Computed values

Compound	System	Method	Remark	Base-10 logarithm of the binding constant K at 25 °C
the aqueous equilibrium [In(H3SiO4)(H2O)5]²⁺ + H3SiO4⁻ ⇌ [In(H3SiO4)2(H2O)4]⁺ + H2O	ligand, in any protonation state: silicate	r2SCAN-D4/SMD//B3LYP-D4 with 12 explicit outer waters	the same calculation in ωB97M-V/SMD missed its lab check; the method's mean absolute error on like measurements is 1.9 log units	2.9
[Cu(H₂O)₄]⁺(aq) + C₄H₅NO₄²⁻(aq) ⇌ [Cu(C₄H₅NO₄)(H₂O)]⁻(aq) + 3 H₂O	ligand, in any protonation state: iminodiacetate	PBE0-D3(BJ)/SMD//B3LYP-D4 with 12 explicit outer waters	the same calculation in ωB97M-V/SMD missed its lab check; the method's mean absolute error on like measurements is 2.2 log units; a structure keeps a stray imaginary mode	7.2
aqueous ligand exchange [Zn(H₂O)₆]²⁺ + F⁻ → [ZnF(H₂O)₅]⁺ + H₂O	-	LC-ωPBE-D3(BJ)/SMD//B3LYP-D4 with no outer waters	the same calculation in ωB97M-V/SMD missed its lab check; the method's mean absolute error on like measurements is 8.8 log units	12.4
aqueous-phase ligand exchange equilibrium [Mo(H₂O)₆]³⁺ + NH₂OH ⇄ [Mo(NH₂OH)(H₂O)₅]³⁺ + H₂O	ligand, in any protonation state: hydroxylamine	ωB97M-V/C-PCM//B3LYP-D4 with no outer waters	the same calculation in ωB97M-V/SMD missed its lab check	8.3